Simulation summary

harmonic transition-state theory on RPBE//rev-vdW-DF2 gives SiH₃CH₃_ad → SiH₂CH₃_ad + H_ad on PtSi (011) (Si-terminated, axes b < a < c) a log10 k_b (s⁻¹ per site, unit coverages) at 300 °C of -1.8 and a log10 of the reaction probability per incident gas molecule at 300 °C of -8.0.

harmonic transition-state theory on RPBE//rev-vdW-DF2 gives SiH₂OC(CF₃)(CHC(CF₃)(O))* → hfac* + SiH₂* on Rh(111) (hfac: hexafluoroacetylacetonate) (remark: a bond is so stretched that an adsorbate may be little more than its pieces; only an estimate, as no saddle converged; a reactant or product has no intact minimum) a log10 k_b (s⁻¹ per site, unit coverages) at 300 °C of 2.7.

harmonic transition-state theory on optB88-vdW//rev-vdW-DF2 predicts that the elementary step CO_ads → C_ads + O_ads at the Si-terminated TaSi₂(101̄2) surface (remark: the same calculation in rev-vdW-DF2 missed its lab check on barriers; the surface itself rearranges) has a log10 k_b (s⁻¹ per site, unit coverages) at 300 °C of -5.4.

harmonic transition-state theory on optB88-vdW//rev-vdW-DF2 predicts that the reaction AlH(N(CH3)2)* → Al(N(CH3)2)* + H* on Al/Co-terminated CoAl(110) (remark: the same calculation in rev-vdW-DF2 missed its lab check on barriers) has a log10 k_b (s⁻¹ per site, unit coverages) at 300 °C of 12.0.